DFT results

Cu3SiO3 [Pmc2_1] | r²SCAN | density 4.75 g/cm3 | energy relative to competing phases 90 meV atom⁻¹ | crystal binding energy relative to isolated atoms 4.98 eV atom⁻¹ | density of states at the Fermi level 0.00 per eV per atom